Within r2SCAN, TiRhPtZn (space group I-4m2, no. 119) is found to have a reflectance (450 nm) of 50 %, a reflectance (550 nm) of 53 %, a reflectance (633 nm) of 54 % and a reflectance (650 nm) of 53 %.